First-principles data

InGaZnO₄ (amorphous, bare surface), F atom (bonded to C; F-C 1.35 Å; one of 5 alike) of intact adsorbed hexafluorobutadiene, coverage 0.86 per nm²; r2SCAN ΔSCF on r2SCAN+rVV10 geometries (remark: its lab check passed, but had no case like this; one small patch, and a learned potential made the glass; a bond of the surface opens); E_B(F 1s) (adsorbate-free surface E_vac = 0, calibrated to one experimental line): 692.49 eV
hydroxylated m-HfO₂(1̄11) slab with 2.3 singly coordinated and 2.3 bridge-bonded OH groups per nm² of surface, F atom (in F5W; bonded to W, and to Hf of the surface; F-W 2.10 Å, F-surface Hf 2.13 Å; one of 2 alike) of the adsorbed product of the step O-H* + WF6 → O-WF5* + HF, coverage 0.76 per nm²; r2SCAN ΔSCF on r2SCAN+rVV10 geometries (remark: its lab check passed, but had no case like this; the product may have lower forms); E_B(F 1s) (adsorbate-free surface E_vac = 0, calibrated to one experimental line): 689.87 eV
clean Ir(111), F atom (bonded to Ir of the surface; one of 2 alike) of the adsorbed product of the step WF5* → WF4* + F* (earlier: WF6 dissociates at its bond to F), coverage 0.98 per nm²; PBEsol ΔSCF on r2SCAN+rVV10 geometries (remark: its lab check passed, but had no case like this; the product may have lower forms); F 1s XPS peak position on a Fermi-referenced binding-energy scale calibrated with one measured line: 681.91 eV
clean Cu(111), F atom (bonded to Ge, and to Cu of the surface; F-Ge 1.82 Å, F-surface Cu 2.11 Å) of intact adsorbed GeF4, coverage 1.14 per nm²; RPBE ΔSCF on r2SCAN+rVV10 geometries (remark: its lab check passed, but had no case like this; at best metastable, as a reacted form is lower); F 1s XPS peak position on a Fermi-referenced binding-energy scale calibrated with one measured line: 683.82 eV
amorphous Si₃N₄ (NH₂: 4.3 nm⁻², NH: 4.3 nm⁻²), F atom (in C4F5; bonded to C; F-C 1.31 Å; one of 2 alike) of reacted hexafluorobutadiene (split into C4F5 (on N) and F (on Si)), coverage 0.86 per nm²; HSE06 ΔSCF on r2SCAN+rVV10 geometries (remark: its lab check passed, but had no case like this; one small patch, and a learned potential made the glass; the surface is metastable, as it has a lower form; other products may be lower); E_B(F 1s) (adsorbate-free surface E_vac = 0, calibrated to one experimental line): 692.54 eV
clean Mo(110), F atom (bonded to W) of intact adsorbed WF6, coverage 0.89 per nm²; RPBE ΔSCF on r2SCAN+rVV10 geometries (remark: its lab check passed, but had no case like this; partly dissociated, with a bond stretched by over 18%; at best metastable, as a reacted form is lower); F 1s XPS peak position on a Fermi-referenced binding-energy scale calibrated with one measured line: 683.53 eV
H/Si(111) (1 ML, one H on each top Si), F atom (bonded to Si of the surface; one of 2 alike) of reacted F2 (split into 2 × F (on Si)), coverage 0.87 per nm²; HSE06 ΔSCF on r2SCAN+rVV10 geometries (remark: other products may be lower); E_B(F 1s) (adsorbate-free surface E_vac = 0, calibrated to one experimental line): 690.12 eV
bare RuAl(110) surface, F atom (bonded to Mo, and to Al of the surface; F-Mo 2.09 Å, F-surface Al 1.85 Å; one of 2 alike) of intact adsorbed MoF6, coverage 1.00 per nm²; RPBE ΔSCF on r2SCAN+rVV10 geometries (remark: its lab check passed, but had no case like this; partly dissociated, with a bond stretched by over 18%; at best metastable, as a reacted form is lower); F 1s XPS peak position on a Fermi-referenced binding-energy scale calibrated with one measured line: 684.70 eV
F/a-Al₂O₃ at 7.2 F atoms nm⁻², F atom (bonded to Al of the surface) of intact adsorbed ClF3, coverage 0.90 per nm²; r2SCAN ΔSCF on r2SCAN+rVV10 geometries (remark: its lab check passed, but had no case like this; one small patch, and a learned potential made the glass; the surface is metastable, as it has a lower form; partly dissociated, with a bond stretched by over 18%; a bond of the surface opens); E_B(F 1s) (adsorbate-free surface E_vac = 0, calibrated to one experimental line): 691.96 eV
clean Ru(0001), F atom (bonded to S; one of 2 alike) of intact adsorbed SF4, coverage 0.99 per nm²; r2SCAN ΔSCF on r2SCAN+rVV10 geometries (remark: its lab check passed, but had no case like this; at best metastable, as a reacted form is lower); F 1s XPS peak position on a Fermi-referenced binding-energy scale calibrated with one measured line: 684.46 eV
TiN(111) covered by 2/3 ML O + 1/3 ML OH, both on the N sites that continue the bulk lattice, F atom (bonded to Ti of the surface) of reacted ClF3 (split into Cl (on Ti), 2 × F (on Ti) and HF (with H from the slab, with no bond to the surface)), coverage 1.08 per nm²; PBEsol ΔSCF on r2SCAN+rVV10 geometries (remark: its lab check passed, but had no case like this; an idealized termination; other products may be lower); F 1s XPS peak position on a Fermi-referenced binding-energy scale calibrated with one measured line: 683.83 eV
gaseous trifluoroacetylacetone (enol) (Htfac), F atom (bonded to C; one of 3 alike), isolated molecule; HSE06 ΔSCF on r2SCAN+rVV10 geometries; F 1s CEBE (vs. vacuum, calibrated to one measured line): 693.98 eV; E_B(F 1s) − E_B(F 1s, F bonded to H in HF gas): -0.33 eV
CoSi₂(111) without adsorbates, its outer trilayer consisting of one Co plane between two Si planes, F atom (bonded to C) of intact adsorbed CF, coverage 0.91 per nm²; r2SCAN ΔSCF on r2SCAN+rVV10 geometries (remark: its lab check passed, but had no case like this; at best metastable, as a reacted form is lower; a bond of the surface opens); F 1s XPS peak position on a Fermi-referenced binding-energy scale calibrated with one measured line: 684.80 eV
SiO₂(101) (α-cristobalite, single SiOH: 4.9 nm⁻²), F atom (bonded to Ti; accepting an H bond from O; one of 4 alike) of intact adsorbed TiF4, coverage 0.61 per nm²; HSE06 ΔSCF on r2SCAN+rVV10 geometries (remark: its lab check passed, but had no case like this); E_B(F 1s) (adsorbate-free surface E_vac = 0, calibrated to one experimental line): 690.92 eV
bare NiSi(010), in the setting Pnma, whose b is the shortest axis, F atom (in CF2; bonded to C; one of 2 alike) of reacted CF3 (split into CF2 (on Si) and F (on Si)), coverage 0.89 per nm²; r2SCAN ΔSCF on r2SCAN+rVV10 geometries (remark: its lab check passed, but had no case like this; the thin slab distorts; the surface is metastable, as it has a lower form; other products may be lower); F 1s XPS peak position on a Fermi-referenced binding-energy scale calibrated with one measured line: 685.90 eV
Si0.5Ge0.5(100)-(2×1), with one H on each dimer atom, F atom (bonded to Si of the surface) of reacted NF3 (split into F2N (on Ge) and F (on Si)), coverage 0.82 per nm²; PBEsol ΔSCF on r2SCAN+rVV10 geometries (remark: one random arrangement of the alloy; other products may be lower); E_B(F 1s) (adsorbate-free surface E_vac = 0, calibrated to one experimental line): 690.23 eV
hydroxylated monoclinic ZrO2(-111), with 4.5 bridging OH per nm², F atom (bonded to Zr of the surface; accepting an H bond from O) of reacted HF (split into F (on Zr) and H (on O)), coverage 0.75 per nm²; HSE06 ΔSCF on r2SCAN+rVV10 geometries (remark: its lab check passed, but had no case like this; other products may be lower); E_B(F 1s) (adsorbate-free surface E_vac = 0, calibrated to one experimental line): 688.76 eV
gaseous bromine trifluoride (BrF3), F atom (bonded to Br; F-Br 1.83 Å; one of 2 alike), isolated molecule; PBEsol ΔSCF on r2SCAN+rVV10 geometries; F 1s CEBE (vs. vacuum, calibrated to one measured line): 692.02 eV; E_B(F 1s) − E_B(F 1s, F bonded to H in HF gas): -2.29 eV